DFT results

r²SCAN predicts that CeMgPd (space group P-62m) has a colour CIELAB (L*) of 79, a colour CIELAB (a*) of 3, a colour CIELAB (b*) of 8 and a colour CIELAB (C*) of 9.